1. tetragonal Cu2RhTa (I-4m2, #119): r²SCAN optical dielectric constant (real part, 633 nm) 9.5, dielectric loss factor ε″ at 633 nm wavelength 24